crystal, system, theory, remark, core-level Ru 3d5/2 binding-energy shift (relative to the substrate's own line) [eV]
clean RuAl(110) slab, "surface Ru atom (bonded to 6 Al and 4 Ru, and to N and O of the adsorbate; level with the adsorbate-free surface's top heavy atom) beside reacted NO (split into N (on Al and Ru) and O (on Al and Ru)), 1.00 nm⁻² coverage", RPBE ΔSCF on r2SCAN+rVV10 geometries, "its lab check passed, but had no case like this; other products may be lower", 0.68